Calculated properties

r²SCAN run on (10-10) IrRhPd surface (P-3m1), 4.7 Å film finished: computed VBM–CBM gap = 0.00 eV
DFT-LDA run on MnCo2Al, (110) film, about 10 Å thick, with Sn for the outermost Al finished: computed VBM–CBM gap = 0.00 eV